First-principles data

Crystal, Symmetry, Functional, Remark, Average DOS within approximately ±0.4 eV of the Fermi level [states/eV per atom]
Ti2AlBi, Pmma, DFT-LDA, doubtful, 0.831